In3GaP3Sb in Amm2, no. 38 by DFT-PBEsol → Debye temperature Θ_D from the average sound velocity 281.1 K
Zr2Rh2SbAs in P-4m2, no. 115 by DFT (r2SCAN) → Debye temperature Θ_D from the average sound velocity 350.4 K